Within r2SCAN meta-GGA, a (311)-oriented TiGe2O6 surface in Pbcn, #60 is found to have an E_surf of 1.23 J/m^2.
Within r2SCAN+rVV10, Sr3GeO5 in Pa-3, #205 is found to have an incompressibility of 95 GPa.
Within r2SCAN+rVV10, a (210)-oriented SnS2 surface in Fd-3m, #227 is found to have an E_surf of 0.53 J/m^2.
Within HSE06 with spin-orbit coupling, zinc-blende BAs is found to have a ΔE_g (smallest vertical gap minus band gap, HSE06 with SOC) of 2.15 eV and a HSE06 band gap reduction due to spin-orbit coupling of 0.08 eV.